Calculated properties

RuAgCsBr₃Cl₃ (No. 1)
functional: r2SCAN
remark: doubtful: it includes the strain energy of another functional's geometry
formation energy referenced to the P312 phases of CsAgRuCl₆ and CsAgRuBr₆: -9.017 meV per atom